Calculated properties

formula  case  method  remark  result
reaction Al(N(CH3)2)(Cp)* → Al(N(CH3)2)* + (Cp)* on Al-terminated Al3Ta(110)  -  harmonic transition-state theory on optB88-vdW//rev-vdW-DF2  the same calculation in rev-vdW-DF2 missed its lab check on barriers  log10 of the forward rate constant in s⁻¹ (200 °C) -0.5; log10 of the forward rate constant in s⁻¹ (300 °C) 1.8; log10 of the forward rate constant in s⁻¹ (400 °C) 3.4; log10 of the backward rate constant in s⁻¹ (300 °C, per site at unit coverages) 7.0
BH₃(ads) → BH₂(ads) + H(ads) on the Mo(321) surface  -  harmonic transition-state theory on RPBE//rev-vdW-DF2  -  log10 of the forward rate constant in s⁻¹ (200 °C) 13.0; log10 of the forward rate constant in s⁻¹ (300 °C) 13.1; log10 of the forward rate constant in s⁻¹ (400 °C) 13.1; log10 of the backward rate constant in s⁻¹ (300 °C, per site at unit coverages) 6.6; log10 of the reaction probability per collision from the gas (300 °C) 0.0
reaction CH₂C(C)C(C)CH₂O* + O* → CH₂C(C)C(C)CHO* + OH* on the Ru(0001) surface  -  harmonic transition-state theory on RPBE//rev-vdW-DF2  -  log10 of the forward rate constant in s⁻¹ (200 °C, per site at unit coverages) -3.5; log10 of the forward rate constant in s⁻¹ (300 °C, per site at unit coverages) -0.5; log10 of the forward rate constant in s⁻¹ (400 °C, per site at unit coverages) 1.6; log10 of the backward rate constant in s⁻¹ (300 °C, per site at unit coverages) 2.4
dissociation of adsorbed SiH₃N(CH₃)₂ into adsorbed SiH₂N(CH₃)₂ and H on CH₂CHCH₂-precovered Ni/Si-terminated NiSi(111) (1.7 CH₂CHCH₂/nm²)  surface cell area 1.16 nm²  harmonic transition-state theory on rev-vdW-DF2  this method missed its lab check on clean surfaces' barriers; an adsorbed state may be short-lived; may be too fast, as any rise to the separated fragments isn't counted  log10 of the forward rate constant in s⁻¹ (200 °C) 13.0; log10 of the forward rate constant in s⁻¹ (300 °C) 13.1; log10 of the forward rate constant in s⁻¹ (400 °C) 13.1
the reaction HCHO* → CH2* + O* on Mo/N-terminated β-Mo2N(001)  -  harmonic transition-state theory on RPBE//rev-vdW-DF2  -  log10 of the forward rate constant in s⁻¹ (200 °C) 3.4; log10 of the forward rate constant in s⁻¹ (300 °C) 5.1; log10 of the forward rate constant in s⁻¹ (400 °C) 6.4; log10 of the backward rate constant in s⁻¹ (300 °C, per site at unit coverages) -0.1; log10 of the reaction probability per collision from the gas (300 °C) -0.7
the reaction Ir(EtCp)(CO)2* + H* → Ir(CO)2* + EtCpH* on Ir(111)  EtCpH: 1-ethylcyclopentadiene  harmonic transition-state theory on r2SCAN+rVV10//rev-vdW-DF2  the same calculation in rev-vdW-DF2 missed its lab check on barriers; the saddle is only one stage's, and another may be higher; DFT didn't follow the whole path  log10 of the forward rate constant in s⁻¹ (200 °C, per site at unit coverages) -4.4; log10 of the forward rate constant in s⁻¹ (300 °C, per site at unit coverages) -1.5; log10 of the forward rate constant in s⁻¹ (400 °C, per site at unit coverages) 0.5; log10 of the backward rate constant in s⁻¹ (300 °C, per site at unit coverages) 1.3
the reaction cyclo[C(CH2CH3)(SiI3)CHCHCHCH]* → cyclo[C(CH2CH3)(SiI2)CHCHCHCH]* + I* on Si-terminated CoSi2(111)  -  harmonic transition-state theory on RPBE//rev-vdW-DF2  the reactant is unbound in this method, so this means little  log10 of the forward rate constant in s⁻¹ (200 °C) 5.5; log10 of the forward rate constant in s⁻¹ (300 °C) 6.8; log10 of the forward rate constant in s⁻¹ (400 °C) 7.7
breakdown of Rh(PF₃)₂ already adsorbed on rhodium (111) into Rh(PF₃)* and PF₃*  -  harmonic transition-state theory on r2SCAN+rVV10//rev-vdW-DF2  the same calculation in rev-vdW-DF2 missed its lab check on barriers; an earlier saddle may be higher; the slab's lower magnetic state isn't used  log10 of the forward rate constant in s⁻¹ (200 °C) 12.6; log10 of the forward rate constant in s⁻¹ (300 °C) 12.6; log10 of the forward rate constant in s⁻¹ (400 °C) 12.6; log10 of the backward rate constant in s⁻¹ (300 °C, per site at unit coverages) 11.4
reaction Ti(N(CH3)2)3(Cp)* → Ti(CH3NCH2)(N(CH3)2)2(Cp)* + H* on Si-terminated C54-TiSi2(111)  -  harmonic transition-state theory on RPBE//rev-vdW-DF2  the barrier may be too low, as DFT didn't follow the whole path; the reactant is unbound in this method, so this means little  log10 of the forward rate constant in s⁻¹ (200 °C) 0.2; log10 of the forward rate constant in s⁻¹ (300 °C) 2.4; log10 of the forward rate constant in s⁻¹ (400 °C) 3.9
decomposition of adsorbed HCl to adsorbed atomic Cl and H on silicon-terminated PtSi(011) (b < a < c axis convention)  -  harmonic transition-state theory on optB88-vdW//rev-vdW-DF2  the same calculation in rev-vdW-DF2 missed its lab check on barriers  log10 of the forward rate constant in s⁻¹ (200 °C) 10.3; log10 of the forward rate constant in s⁻¹ (300 °C) 10.5; log10 of the forward rate constant in s⁻¹ (400 °C) 10.6; log10 of the backward rate constant in s⁻¹ (300 °C, per site at unit coverages) -5.0; log10 of the reaction probability per collision from the gas (300 °C) -1.2
the reaction AlHBr* → AlBr* + H* on Al-terminated γ-TiAl(110)  -  harmonic transition-state theory on optB88-vdW//rev-vdW-DF2  the same calculation in rev-vdW-DF2 missed its lab check on barriers; no saddle was found on the path  log10 of the forward rate constant in s⁻¹ (200 °C) 12.5; log10 of the forward rate constant in s⁻¹ (300 °C) 12.7; log10 of the forward rate constant in s⁻¹ (400 °C) 12.9; log10 of the backward rate constant in s⁻¹ (300 °C, per site at unit coverages) 8.5
Cl loss from Ta(NH₃)Cl* to give Ta(NH₃)* and Cl* on the N-terminated (10-11) facet of epsilon-TaN  -  harmonic transition-state theory on optB88-vdW//rev-vdW-DF2  the same calculation in rev-vdW-DF2 missed its lab check on barriers  log10 of the forward rate constant in s⁻¹ (200 °C) 6.2; log10 of the forward rate constant in s⁻¹ (300 °C) 7.3; log10 of the forward rate constant in s⁻¹ (400 °C) 8.1; log10 of the backward rate constant in s⁻¹ (300 °C, per site at unit coverages) 8.1
reaction Al(CH3CH(CH2)CH3)Cl* → AlCl* + CH3CH(CH2)CH3* on Al-terminated θ-CuAl2(001)  -  harmonic transition-state theory on RPBE//rev-vdW-DF2  -  log10 of the forward rate constant in s⁻¹ (200 °C) 6.6; log10 of the forward rate constant in s⁻¹ (300 °C) 7.7; log10 of the forward rate constant in s⁻¹ (400 °C) 8.5; log10 of the backward rate constant in s⁻¹ (300 °C, per site at unit coverages) 10.3
the reaction Al(Me-amd)Cl2* → AlCl2* + Me-amd* on Al/Rh-terminated RhAl(110)  Me-amd: N,N'-dimethylacetamidinate  harmonic transition-state theory on r2SCAN+rVV10//rev-vdW-DF2  the same calculation in rev-vdW-DF2 missed its lab check on barriers  log10 of the forward rate constant in s⁻¹ (200 °C) 10.8; log10 of the forward rate constant in s⁻¹ (300 °C) 11.2; log10 of the forward rate constant in s⁻¹ (400 °C) 11.5; log10 of the reaction probability per collision from the gas (300 °C) 0.0
the reaction H2O* → OH* + H* on Si-terminated NbSi2(10-12)  -  harmonic transition-state theory on rev-vdW-DF2  this method missed its lab check on barriers; a lower path, on which other bonds change too, may exist  log10 of the forward rate constant in s⁻¹ (200 °C) 7.1; log10 of the forward rate constant in s⁻¹ (300 °C) 7.9; log10 of the forward rate constant in s⁻¹ (400 °C) 8.5; log10 of the backward rate constant in s⁻¹ (300 °C, per site at unit coverages) -2.3; log10 of the reaction probability per collision from the gas (300 °C) -3.4
the reaction Ti(CH2)* → Ti* + CH2* on Si-terminated TiSi(210) (axes b < c < a)  -  harmonic transition-state theory on optB88-vdW//rev-vdW-DF2  the same calculation in rev-vdW-DF2 missed its lab check on barriers  log10 of the forward rate constant in s⁻¹ (200 °C) 7.5; log10 of the forward rate constant in s⁻¹ (300 °C) 8.6; log10 of the forward rate constant in s⁻¹ (400 °C) 9.3; log10 of the backward rate constant in s⁻¹ (300 °C, per site at unit coverages) 11.3